First-principles data

Rh2Ge3Te3 in P1 / r²SCAN+rVV10 / energy of formation -0.38 eV per atom
UNa2SiO6 in P-1 / r²SCAN / net moment 0.00 μB per atom
PbHf2B3 in P-3m1 / r²SCAN / density 11.69 g/cm³ / energy above competing phases 62 meV/atom / cohesive energy 6.46 eV/atom / states at Fermi level 0.28 per eV per atom
Sc4HC2SbO in P63mc / r²SCAN / energy of formation -1.28 eV per atom
Sn3O2F2 in C2/c, interstitial H / r²SCAN+rVV10, against HSE06's band edges / defect's donor level, below the conduction-band bottom 0.57 eV / defect's acceptor level, above the valence-band top 0.74 eV / defect's deepest level, from the nearer band edge 0.57 eV / formation energy of interstitial H⁺ at the valence-band top 1.18 eV
CaO in Fm-3m / r²SCAN / calculated band gap 2.16 eV [experimental value: CaO (rocksalt, Fm-3m): band gap = 6.9 eV]
VO in Pmmn / r²SCAN / energy of formation -2.25 eV per atom [experimental value: VO (Fm-3m): formation enthalpy = -418.4 kJ/mol (298 K)]
uranyl molybdate in C2/m / r²SCAN+rVV10 / net moment 0.00 μB per atom
GaZnLuO4 in P2/m / r²SCAN / calculated least direct gap 1.95 eV
Mg2Ti3Pt21Cu2 in R-3m / r²SCAN / bulk modulus 241 GPa
InFe15GdSi15O48 in P1 / r²SCAN+U (remark: the magnetic order is undecided) / net moment 0.24 μB per atom
CoTaAs in Pnma / r²SCAN / shear modulus 97 GPa / Young's modulus 254 GPa
BaCs2 in P63/mmc / r²SCAN+rVV10 / net moment 0.10 μB per atom
Ir6Zn in I4/mmm / r²SCAN / bulk modulus 313 GPa
NaInI3 in R-3 / r²SCAN+rVV10 / bulk modulus 12 GPa
ordered Sc0.8In0.2N in I4/m / r²SCAN / bulk modulus 207 GPa
NiSc6S5 in C2/m / r²SCAN / energy of formation -1.83 eV per atom
Zn3K2H8 in P4bm / r²SCAN / electronic permittivity by r2SCAN 3.61
CsLiO in P21/c / optB86b-vdW / volume 19.3 Å³ per atom
AlGa16Os6Sc6 in Fm-3m / r²SCAN / energy of formation -0.48 eV per atom
InTa8Te in P4/mmm / r²SCAN+rVV10 / volume 20.0 Å³ per atom
Ni2Co2Re in C2/m / r²SCAN / shear modulus 119 GPa / Young's modulus 309 GPa
Hf26N35 in C2/m / r²SCAN / bulk modulus 188 GPa
Pd4Sc3Y4 in Cmc21, no spin / r²SCAN / volume 23.4 Å³ per atom